First-principles data

## reaction SiHCl₃* → SiCl₃* + H* on Si-terminated PtSi(011) (axes b < a < c) precovered with 15.8 Si per nm², slab cell with a surface area of 1.58 nm²
rev-vdW-DF2 results
remark: the saddle has no imaginary mode on a rigid slab; the search may have missed a lower arrangement of the layer
transition-state Si–H bond length for the bond being broken: 1.64 Å
net Bader charge on the adsorbate in the activated complex: -0.47 e
zero-point energy correction to the forward activation energy: -0.07 eV

## reaction Si3H8* → SiH3SiHSiH3* + H* on Si-terminated CoSi2(111) precovered with 2.7 Me-amd per nm², 1.49 nm² cell, Me-amd: N,N'-dimethylacetamidinate
rev-vdW-DF2 results
remark: the layer has a lower arrangement that the search missed; the surface itself rearranges; the layer rearranges into a higher form than its reference, and a lower one may exist
transition-state Si–H bond length for the bond being broken: 1.70 Å
magnitude of the imaginary vibrational wavenumber at the saddle point, slab kept rigid: 371 cm⁻¹
net Bader charge on the adsorbate in the activated complex: -0.48 e
zero-point energy correction to the forward activation energy: -0.12 eV

## splitting of surface-bound SiH₃N(CH₃)₂ into surface-bound SiH₂N(CH₃)₂ and one hydrogen adatom on the molybdenum/silicon-terminated (110) face of tetragonal MoSi₂
rev-vdW-DF2 results
transition-state Si–H bond length for the bond being broken: 1.92 Å
magnitude of the imaginary vibrational wavenumber at the saddle point, slab kept rigid: 54 cm⁻¹
net Bader charge on the adsorbate in the activated complex: -0.38 e
zero-point energy correction to the forward activation energy: 0.00 eV

## cleavage of SiH₄* into SiH₃* and H* on CsCl-structured RuSi(110) with Ru/Si termination and 13.4 preadsorbed O per nm², slab cell with a surface area of 0.97 nm²
rev-vdW-DF2 results
remark: the layer has a lower arrangement that the search missed; the surface itself rearranges; counts from the reactant's rearranged layer; the top may be too high, as its layer is in a higher form than the reactant's; may include a further rebuilding of the surface; DFT didn't follow the whole path; an earlier saddle may be higher
transition-state Si–H bond length for the bond being broken: 2.42 Å
magnitude of the imaginary vibrational wavenumber at the saddle point, slab kept rigid: 56 cm⁻¹
net Bader charge on the adsorbate in the activated complex: 0.00 e
zero-point energy correction to the forward activation energy: 0.00 eV